First-principles data

We ran rev-vdW-DF2 on Ni(iPr-amd)2 adsorbed on Al/Ni-terminated NiAl(110) precovered with 7.3 CH3 per nm² (1.64 nm² cell, iPr-amd: N,N'-diisopropylacetamidinate) (remark: this method missed its lab check on clean surfaces; it binds differently on the clean surface) and found that its shift in adsorption energy vs. the clean surface (positive if weaker) is 1.01 eV.
When MoO2Cl2 adsorbed on Mo(110) precovered with 16.9 Si per nm² (1.12 nm² cell) is calculated with r2SCAN+rVV10//rev-vdW-DF2 (remark: the same calculation in rev-vdW-DF2 missed its lab check on clean surfaces; the surface itself rearranges; the layer rearranges into a higher form than its reference, and a lower one may exist; a ligand has nearly left the adsorbed molecule; it may split as it lands), the shift in adsorption energy vs. the clean surface (positive if weaker) is 3.58 eV.
When MoOCl4* on Si-terminated tetragonal MoSi2(112) with H* preadsorbed at 7.3 nm⁻² (1.24 nm² cell) is calculated with rev-vdW-DF2 (remark: this method missed its lab check on clean surfaces; the layer rearranges into a higher form than its reference, and a lower one may exist; the surface itself rearranges; it may split as it lands), the shift in adsorption energy vs. the clean surface (positive if weaker) is 0.58 eV.
When RuCp2 adsorbed on Ru(0001) precovered with 1.3 (Cp) per nm² (1.59 nm² cell) is calculated with RPBE//rev-vdW-DF2 (remark: the same calculation in rev-vdW-DF2 missed its lab check on clean surfaces; it binds differently on the clean surface), the shift in adsorption energy vs. the clean surface (positive if weaker) is -0.19 eV.
When NH3 adsorbed on Ir(111) precovered with 1.2 (EtCp) per nm² (1.61 nm² cell) is calculated with RPBE//rev-vdW-DF2 (remark: the same calculation in rev-vdW-DF2 missed its lab check on clean surfaces; the clean surface's cell may differ in width), the shift in adsorption energy vs. the clean surface (positive if weaker) is 0.27 eV.
When SiH3Cl adsorbed on Si-terminated NiSi2(111) precovered with 2.6 dmap per nm² (1.54 nm² cell, dmap: 1-dimethylamino-2-propoxide) is calculated with rev-vdW-DF2 (remark: this method missed its lab check on clean surfaces; an adsorbed state may be short-lived; the clean surface's cell may differ in width), the shift in adsorption energy vs. the clean surface (positive if weaker) is -0.22 eV.
We ran RPBE//rev-vdW-DF2 on NH3 adsorbed on the Rh(111) surface with 1.9 preadsorbed Cp ligands per nm² (1.57 nm² cell) (remark: the same calculation in rev-vdW-DF2 missed its lab check on clean surfaces; the clean surface's cell may differ in width) and found that its shift in adsorption energy vs. the clean surface (positive if weaker) is 0.31 eV.
When SiH3N(CH3)2 adsorbed on Si-terminated CoSi2(111) precovered with 3.6 N(CH3)2 per nm² (1.12 nm² cell) is calculated with r2SCAN+rVV10//rev-vdW-DF2 (remark: the same calculation in rev-vdW-DF2 missed its lab check on clean surfaces; it binds differently on the clean surface), the shift in adsorption energy vs. the clean surface (positive if weaker) is 0.64 eV.